LiAuHg4In2S8 (Pm) by MACE-MPA-0 (machine-learned potential) (remark: doubtful: the cell and its end members may not have kept one structure) -> mixing enthalpy with respect to Pmn21 LiHg2InS4 and Pmn21 AuHg2InS4 0.153 meV/atom
SrCdAsI (R-3m), sheet, 2 layers by PET-OMat-S+D3(BJ) (machine-learned potential) -> cleaving energy 0.21 J/m^2
pyrite-type SnO2 (Pa-3), Zn substituting for Sn, 1 in 16 by DFT-r2SCAN -> unit cell dimension a 5.094 angstrom, average bond length at the dopant site (6 nearest neighbors) 2.078 angstrom, change in cell volume per atom -0.416 %
triclinic NiV2S4 (P-1, No. 2), titanium incorporated on the vanadium sublattice, 1-in-10 replacement by optB88-vdW (remark: doubtful: it includes the strain energy of another functional's geometry) -> energy of substitution -1.04 eV
MgNi2Al (Fm-3m), (110) surface, 6.2 Å film by HISS -> WF 4.41 eV
3R-copper aluminum dioxide, platinum incorporated on the aluminum sublattice, 1-in-16 replacement by HLE17 -> total spin moment ms of the cell 0.995 Bohr magnetons, maximum local spin moment 0.597 Bohr magnetons
hexagonal Ti2Cu3Al (P63/mmc, No. 194) by DFT-r2SCAN -> DOS near EF (about ±0.4 eV) 0.631 states/eV per atom, spin polarization around the Fermi energy 11.78 %, maximum local spin moment 1.199 Bohr magnetons
monoclinic MgY2F8 (C2/m, No. 12), (110) surface plane, 11.0 Å slab by SevenNet-l3i5+D3(BJ) (machine-learned potential) -> surface energy 1.15 J/m^2
Sb2STe2, bismuth incorporated on the tellurium sublattice (site 1 of 4) in a sheet, 1-in-8 replacement by DFT-r2SCAN -> unit cell dimension a 4.156 angstrom, vertical distance between the top and bottom atoms 7.612 angstrom, average bond length at the dopant site (3 nearest neighbors) 3.020 angstrom
Rb2TaSCl5 (I4mm), neutral Cl vacancy (5-fold site), 36-atom cell, from the pure elements by DFT-HSE06 (remark: doubtful: it includes the strain energy of another functional's geometry) -> formation enthalpy 2.51 eV
CrB-type nickel monoboride, aluminum incorporated on the nickel sublattice, 1-in-12 replacement by DFT (LDA) -> DOS near EF (about ±0.4 eV) 0.395 states/eV per atom
tetragonal HfTi2ZrO (P4/mmm, No. 123) by LAK (remark: doubtful: it includes the strain energy of another functional's geometry) -> mixing enthalpy with respect to Pm-3m Hf3ZrO and Pm-3m Ti3ZrO 14.83 meV/atom
orthorhombic Ba2Cu3O5 (Cmmm, No. 65), neutral oxygen vacancy (site 3 of 3), 50-atom cell, chemical potentials of the pure elements by MACE-MPA-0 (machine-learned potential) -> formation enthalpy 2.48 eV
hexagonal FeCo5 (P-62m, No. 189) by DFT-PBEsol -> unit cell dimension a 4.261 angstrom, c 4.009 angstrom, crystal density 9.232 g/cm^3, ⟨dNN⟩ 2.452 angstrom, minimum nearest-neighbour distance 2.449 angstrom
tetragonal TaNb4Ga3 (I4/mcm, No. 140) by PET-OMAD-S (machine-learned potential) -> lowest optical phonon frequency at Γ (imaginary shown as negative) 69.74 1/cm
Mg2Sc2MnS6, (110)-cut slab, around 10 Å in thickness, indices relative to the ordered structure's axes by DFT-PBEsol -> IP 4.80 eV